crystal & symmetry & case & method & density of electronic states g(E) within roughly 0.2 eV on either side of the Fermi level [states/eV per atom] \\
\hline
Sc4RhAu2Ga & #166 & at 6 gigapascals & PBEsol & 0.640 \\
Ta3Zr2CN4 & #156 & cell parameters taken from Ta3Nb2CN4 & HSE06 & 0.368 \\